Within DFT (PBEsol), YLuO4 in C2/m is found to have a direction-averaged optical dielectric constant of 4.285 and a zero-frequency electronic refractive index (directional average) of 2.070.
BiSbNb2O8 in P-1 was studied in r²SCAN+D3(BJ)-ATM, where its direction-averaged optical dielectric constant equals 5.433 and its zero-frequency electronic refractive index (directional average) equals 2.331.
Within DFT (PBEsol), MgHg2Zn5S8 in P3m1 (remark: doubtful) is found to have a direction-averaged optical dielectric constant of 6.832, an average κ_L at 300 K of 3.181 W/(m·K), an in-plane (⊥ c) lattice thermal conductivity at 300 K of 4.135 W/(m·K), a lattice thermal conductivity κ_L along c at 300 K of 1.275 W/(m·K), a mean phonon thermal conductivity κ_ph at 300 K, excluding phonon-isotope scattering of 3.303 W/(m·K) and a zero-frequency electronic refractive index (directional average) of 2.614.
Within DFT (PBEsol), CsLaSe2O8 in P-3m1 is found to have a direction-averaged optical dielectric constant of 2.643, a zero-frequency electronic refractive index (directional average) of 1.626 and a birefringence (n_e − n_o) of -0.032.